{"formula": "near-interface trivalent silicon (two Si back bonds, one O back bond), HfO2 on Si(001)", "case": "0.6 Å into the Si from interface 2, the lower (001) face of Si against HfO2, total charge 0, reaction: Si-H + H2O → Si-OH + H2", "xc": "HSE", "remark": "one path at one site in one model; not checked against measurements", "initial-state energy relative to the isolated neutral passivated site and gas-phase H2O [eV]": -0.03, "FS energy vs. lone neutral passivated center and H2O(g) [eV]": -0.81}
{"formula": "Si dangling bond back-bonded to three O atoms near the SiO2/Si(001) interface", "case": "3.1 Å into the amorphous SiO2 from interface 1, total charge 0, reaction: Si-Cl + H2O → Si-OH + HCl", "xc": "HISS", "remark": "one path at one site in one model; the reactants have a lower arrangement; not checked against measurements", "initial-state energy relative to the isolated neutral passivated site and gas-phase H2O [eV]": 0.36}